Calculated properties

Ge$_2$NiRu(001) surface in P2$_1$/m, 6.3 Å film by r²SCAN (remark: doubtful: it includes the strain energy of another functional's geometry) => surface energy 1.7 J/m²
AsGa$_3$PSb(11$\bar{2}$0) surface in P3m1, 4.1 Å film by vdW-DF-cx (remark: doubtful: it includes the strain energy of another functional's geometry) => surface energy 0.6 J/m²
LaO$_8$Si$_2$Ta(100) surface in I$\bar{4}$m2, 10.4 Å film by GGA-PBE => surface energy 0.4 J/m²
HfTiGa2As2 in C2, (100) surface, 4.4 Å film by GGA-PBE (remark: doubtful: it includes the strain energy of another functional's geometry) => surface energy 0.8 J/m²
monoclinic hafnium(IV) oxide(010) surface, 7.8 Å film by MACE-MPA-0+D3(BJ) (machine-learned potential) => surface energy 2.8 J/m²
ordered Sn$_{0.5}$Ge$_{0.5}$O$_2$(010) surface in Cmmm, 10.0 Å film by GGA-PBEsol (remark: doubtful: it includes the strain energy of another functional's geometry) => surface energy 1.2 J/m²
Ca3BN3 in P4/mmm, (110) surface, 7.6 Å film by DFT-LDA (remark: doubtful: it includes the strain energy of another functional's geometry) => surface energy 0.8 J/m²
CoNiAl5 in Cm, (010) surface, 5.6 Å film by MACE-MPA-0 (machine-learned potential) => surface energy 1.2 J/m²